CeZn3Al6 in P-6m2 by r²SCAN -> ρ_calc 4.64 g/cm^3, cohesive energy 3.15 eV per atom, DOS(E_F) 0.54 per eV per atom
Li4CoRuO6 in C2 by r2SCAN+U -> ρ_calc 4.63 g/cm^3, energy above the convex hull of competing phases 6 meV atom⁻¹
Ta5Ga3 in I4/mcm by GGA-PBE -> ρ_calc 13.65 g/cm^3, energy above the convex hull of competing phases 13 meV atom⁻¹, cohesive energy 6.32 eV per atom, DOS(E_F) 0.58 per eV per atom
Eu3W2N7 in I4/mmm by GGA-PBE -> ρ_calc 9.52 g/cm^3, energy above the convex hull of competing phases 17 meV atom⁻¹, cohesive energy 5.72 eV per atom, DOS(E_F) 0.90 per eV per atom
RbMnO2 in C2/m by r2SCAN+U+rVV10 -> ρ_calc 5.11 g/cm^3, energy above the convex hull of competing phases 75 meV atom⁻¹
CaNi12B6 in R-3m by GGA-PBE -> ρ_calc 6.92 g/cm^3, energy above the convex hull of competing phases -52 meV atom⁻¹, cohesive energy 5.44 eV per atom, DOS(E_F) 0.49 per eV per atom
Mn4Fe2BeSi2 in Amm2 by GGA-PBE -> ρ_calc 6.54 g/cm^3, energy above the convex hull of competing phases 138 meV atom⁻¹, cohesive energy 4.46 eV per atom, DOS(E_F) 0.77 per eV per atom
KCrSnO4 in Pm by r2SCAN+U -> ρ_calc 4.40 g/cm^3, energy above the convex hull of competing phases 19 meV atom⁻¹